Calculated properties

r²SCAN run on indium gallium oxide (amorphous, 1 In per 2 Ga), Ga atom (bonded to 4 O; 2.23 Å from the defect) at an O vacancy (charge +2; the missing O was bonded to 1 In and 2 Ga; nearest metals Ga at 2.1 Å, In at 2.1 Å, Ga at 2.2 Å, Ga at 2.6 Å and Ga at 3.4 Å) (remark: not checked against measurements; a learned potential made the glass; without the cell's charged background, about 0.2 eV higher per unit of positive charge; with the core hole its sign may differ) finished: initial-state Ga 1s binding-energy shift (relative to its element's mean in the defect-free film) = 0.29 eV
HSE06 at r2SCAN's lattice run on orthorhombic hafnium dioxide (space group Pca21, orthorhombic), Si dopant on a Hf site neighboring an O self-interstitial, charge +2, at a 3-fold site of O, C1 symmetry, local vibrational mode: the highest of 4, an asymmetric O-O-Si stretch (remark: its lab check passed, but had no case like this) finished: harmonic wavenumber = 1044 cm-1
r²SCAN run on interstitial H near the interface of SiO2 on relaxed Si0.25Ge0.75(001), 1.2 Å into the amorphous SiO2 from interface 2, bonded to 1 Ge at charge +1, bonded to 1 Si at charge -1 (remark: one site in one model; a metastable level in HSE06; its rebonding leaves an atom further out short of a bond; the same calculation in HSE06 missed its lab check) finished: transition level above valence band of Si0.25Ge0.75 (+1/0) = 0.00 eV
LAK on r2SCAN geometries run on In-Ga-Zn oxide (amorphous, 10:1:1 metal atomic ratio), O atom (bonded to 2 In and 1 Ga; 3.86 Å from the defect) at interstitial H (charge +1; as a hydroxyl; nearest metals In at 2.6 Å, In at 2.6 Å, Zn at 2.7 Å, In at 2.8 Å and In at 3.3 Å) (remark: such values missed their lab check; a learned potential made the glass) finished: quadrupole coupling C_Q of ¹⁷O = 4.37 MHz
G0W0@ωB97X-D3(BJ)//ωB97X-D3(BJ) run on gaseous TiCl3(OtBu), name: (tert-butoxo)trichlorotitanium (remark: not checked against measurements) finished: binding energy of occupied level 19 (counted from the highest, with levels of like energy grouped) = 31.1 eV
rev-vdW-DF2 run on CH/CoAl(110) adsorption system (Al/Co-terminated, 14.3 Al/nm² preadsorbed), lateral cell area: 0.91 nm² (remark: the surface itself rearranges) finished: work function change on adsorption = -0.15 eV, highest harmonic wavenumber of the adsorbate = 2933 cm-1
harmonic transition-state theory on optB88-vdW//rev-vdW-DF2 run on elementary step NH3* → NH2* + H* on the Rh(111) surface precovered by 2.5 Me-amd nm⁻², 1.57 nm² cell, Me-amd: N,N'-dimethylacetamidinate (remark: the same calculation in rev-vdW-DF2 missed its lab check on clean surfaces' barriers) finished: log10 of the forward rate constant in s⁻¹ (200 °C) = 2.3, log10 of the forward rate constant in s⁻¹ (300 °C) = 4.3, log10 of the forward rate constant in s⁻¹ (400 °C) = 5.7, log10 of the backward rate constant in s⁻¹ (300 °C, per site at unit coverages) = 3.8, log10 of the reaction probability per collision from the gas (300 °C, if the layer doesn't block it) = -4.9
PBE0-D3(BJ) on r2SCAN+rVV10 geometries run on Si30B8O72 glass (a borosilicate with cation ratio B:Si = 4:15), reaction B-O + HCl → B-Cl + H-O of one molecule with one B-O bond, attack on B with 3 O ligands, at one bond of length 1.37 Å selected for a low TS, leaving O attached to 1 B and 1 Si at 130° relative to the bond (remark: the glass is a bond-switching model) finished: calculated gap of the cell at Γ (before the molecule comes) = 8.25 eV, calculated gap of the cell at Γ (with the molecule beside it, before it reacts) = 8.14 eV
harmonic transition-state theory on rev-vdW-DF2 run on reaction Al(CH3CH(CH2)CH3)3* → Al(CH3CH(CH2)CH3)2* + CH3CH(CH2)CH3* on Al-terminated RuAl(100) precovered with 1.2 dmbd per nm², 1.61 nm² cell, dmbd: 2,3-dimethylbutadiene (remark: this method missed its lab check on clean surfaces' barriers; any barrier to entering the layer is left out; may be too fast, as any rise to the separated fragments isn't counted) finished: log10 of the reaction probability per collision from the gas (300 °C, if the layer doesn't block it) = -8.6
RPBE-D3//r2SCAN+rVV10 run on H2O2 adsorbed on bare GaAs(110), coverage 0.74 per nm², intact (remark: the same calculation in r2SCAN+rVV10 missed its lab check; at best metastable, as a reacted form is lower in r2SCAN+rVV10) finished: adsorption energy (negative if bound) = -0.66 eV
HSE run on ordered Hf0.5Zr0.5O2 (space group Pc, monoclinic), N dopant on an O site, at an O site coordinated by 1 Hf and 2 Zr (mean distance 2.11 Å), magnetic moment 0 μB in charge state +3 and 1 μB in charge state +2, metastable configuration in charge state +2 (remark: it has rearranged away from the named sites; a lower electronic state was found; the carrier changes its orbital on the way; one vibration describes it poorly; from an extrapolated curve; such barriers missed their lab check, and real ones can be far lower) finished: classical capture barrier from the configuration-coordinate curves (electron capture at charge +3) = 0.00 eV
PBEsol on HSE06 geometries run on bixbyite In2O3 (space group Ia-3), Zn on In's site next to Zn on In's site, charge -1, spin 1/2, on the In site with 6 O at a mean 2.18 Å and the In site with 6 O at a mean 2.19 Å, about C1 symmetry, nucleus: In with 6 O at 2.15 to 2.26 Å, 4.06 Å from the atom with the most spin (remark: this charge is never the stable one; the isotropic part lacks core polarization) finished: isotropic ¹¹⁵In hyperfine coupling a = -44.5 MHz, axial ¹¹⁵In hyperfine coupling b (A∥ = a + 2b) = 0.62 MHz